First-principles data

Q: What does r2SCAN+rVV10 give for PtS2 (P-3m1) (remark: doubtful: it relaxed to a cell whose proportions differ from the given one's by over 8%)?
A: The calculated band gap is 0.8 eV.
When it is measured, the band gap is 0.95 eV (layer-type structure).

Q: What does vdW-DF-cx give for niobium disulphide (P-3m1) (in the PtS2 lattice)?
A: The mean density of states in a window of roughly ±0.2 eV centred on EF is 0.901 states/eV per atom, the average Fermi velocity is 3.194 10⁵ m/s, the Hill shear modulus is 47.26 GPa, the E_VRH is 123.1 GPa, the second-order elastic constant C11 is 144.1 GPa and the second-order elastic constant C12 is 52.03 GPa.

Task: estimate the MACE-MPA-0 (machine-learned potential) result for Ni2Pt2MoSi4 (P3m1).
Answer: second-order elastic constant C11 172.3 GPa, second-order elastic constant C12 151.0 GPa, second-order elastic constant C13 127.3 GPa, second-order elastic constant C33 220.5 GPa and second-order elastic constant C44 -13.10 GPa

Task: estimate the optB88-vdW result for PbInLa2Si2 (Imm2).
Answer: mean density of states in a window of roughly ±0.2 eV centred on EF 0.467 states/eV per atom